DFT results

[r2SCAN with spin-orbit coupling] KBiTi2O6 in I4mm: overall proportion of CBM spin polarization along one axis from r2SCAN = 50 %, r2SCAN VBM valley splitting = 0.000 meV
[r2SCAN with spin-orbit coupling] lithium zinc antimonide (LiZnSb) in F-43m: overall proportion of CBM spin polarization along one axis from r2SCAN = 33 %, r2SCAN VBM valley splitting = 0.000 meV